DFT results

| crystal | symmetry | system | method | remark | electron affinity χ [eV] |
|---|---|---|---|---|---|
| Pd₂TeSe₃ | P2₁ | nanosheet, 1 layer | PBE+rVV10L | doubtful | 3.92 |